DFT results

Cd2Hg2SSeTe2 in Cmm2 | PBE0 (remark: doubtful: it includes the strain energy of another functional's geometry) | alloy formation enthalpy from the P-42m parent compounds Cd4SSeTe2 and Hg4SSeTe2 4.626 meV/atom